When STeTi (P3m1, #156) (lattice fixed to that of HfSTe) is calculated with SCAN, the calculated smallest valence-to-conduction band gap at the same k-point is 0.319 eV.

When Cd3PbS3Se (R3m, #160) (under 2 GPa pressure) is calculated with hybrid DFT (HSE06), the calculated smallest valence-to-conduction band gap at the same k-point is 1.928 eV.

When CdGaSbSe (R3m, #160) is calculated with hybrid DFT (HSE06), the calculated smallest valence-to-conduction band gap at the same k-point is 0.909 eV.

Measurements on Ar (fcc, Fm-3m) find a band gap of 14.2 eV. When hexagonal close-packed Ar is calculated with DFT-LDA, the calculated smallest valence-to-conduction band gap at the same k-point is 8.392 eV.